Within r2SCAN, the (001) surface of Pd7In5 in C2/m is found to have a surface energy of 0.8 J/m².
Within r2SCAN, the (100) surface of CuInSnSe4 in I-4 is found to have an ionization potential of 5.6 eV.
Within r2SCAN+rVV10, Y7HgS5 in Cmcm is found to have a volume of 23 Å³ per atom.
Within GW (G₀W₀@r2SCAN), Ca2PO3N in Pnma (start: r²SCAN) is found to have a theoretical band gap of 6.5 eV.